formula	space group	method	magnetic moment per atom [μB/atom]
gallium aluminum carbide GaAl2C	P63/mmc	r2SCAN	0.00
Sr6ZrO8	Fm-3m	HSE06	0.00